First-principles data

Calculations on Sb replacing N in beta-silicon nitride (charge -3, spin 1/2, on the N site with 3 Si at a mean 1.74 Å, about C1 symmetry, nucleus: N with 3 Si at 1.75 to 1.82 Å, 2.75 Å from the atom with the most spin) with r2SCAN on HSE06 geometries (remark: this charge is never the stable one; in a test radical the isotropic part was over 25% off the all-electron value) yield a ¹⁴N isotropic hyperfine coupling constant of 27.3 MHz and a ¹⁴N dipolar HFCC A_dip (A∥ = A_iso + 2A_dip) of 4.33 MHz.